Computed values

AgKCO3 [Ibca] was studied in r²SCAN, where its electron density-of-states effective mass equals 2.4 m_e, its CB effective density of states at 300 K equals 9e+19 cm^-3, its ΔE to next CB equals 0.40 eV, its m_h* equals 4.8 m_e, its valence-band density-of-states effective mass equals 8.5 m_e and its effective density of states in the valence band at 300 K equals 6.3e+20 cm^-3.
Within r²SCAN, ScCuCaSe3 [Cmcm] is found to have an electron density-of-states effective mass of 1.0 m_e, a CB effective density of states at 300 K of 2.5e+19 cm^-3, a ΔE to next CB of 0.11 eV, a m_h* of 0.77 m_e, a valence-band density-of-states effective mass of 1.2 m_e and an effective density of states in the valence band at 300 K of 3.1e+19 cm^-3.
GaCl4 [C2/m] was studied in r2SCAN+rVV10, where its electron density-of-states effective mass equals 11 m_e, its CB effective density of states at 300 K equals 9.4e+20 cm^-3, its ΔE to next CB equals 0.49 eV, its m_h* equals 3.9 m_e, its valence-band density-of-states effective mass equals 4.3 m_e and its effective density of states in the valence band at 300 K equals 2.2e+20 cm^-3.
Within r2SCAN+rVV10, C16H18N2O [P-1] is found to have an electron density-of-states effective mass of 7.5 m_e, a CB effective density of states at 300 K of 5.1e+20 cm^-3, a ΔE to next CB of 0.10 eV, a m_h* of 39 m_e, a valence-band density-of-states effective mass of 11 m_e and an effective density of states in the valence band at 300 K of 9.1e+20 cm^-3.
Cd3Se2S [Cc] was studied in r2SCAN+rVV10, where its electron density-of-states effective mass equals 0.11 m_e, its CB effective density of states at 300 K equals 9.6e+17 cm^-3, its ΔE to next CB equals 1.73 eV, its m_h* equals 0.81 m_e, its valence-band density-of-states effective mass equals 1.6 m_e and its effective density of states in the valence band at 300 K equals 5.2e+19 cm^-3.
C6H14N8O10S [C2/c] was studied in r2SCAN+rVV10, where its electron density-of-states effective mass equals 12 m_e, its CB effective density of states at 300 K equals 1e+21 cm^-3, its ΔE to next CB equals 0.00 eV, its m_h* equals 4.6 m_e, its valence-band density-of-states effective mass equals 6.7 m_e and its effective density of states in the valence band at 300 K equals 4.4e+20 cm^-3.
Within r2SCAN+rVV10, YKP2Se6 [P212121] is found to have an electron density-of-states effective mass of 1.2 m_e, a CB effective density of states at 300 K of 3.4e+19 cm^-3, a ΔE to next CB of 0.00 eV, a m_h* of 5.6 m_e, a valence-band density-of-states effective mass of 5.7 m_e and an effective density of states in the valence band at 300 K of 3.5e+20 cm^-3.
NiZnMg14O16 [P4/mmm] was studied in r2SCAN+U, where its electron density-of-states effective mass equals 17 m_e, its CB effective density of states at 300 K equals 1.7e+21 cm^-3, its energy separation to the next conduction band of the same spin equals 0.02 eV, its m_h* equals 2.1 m_e, its valence-band density-of-states effective mass equals 3.6 m_e and its effective density of states in the valence band at 300 K equals 1.7e+20 cm^-3.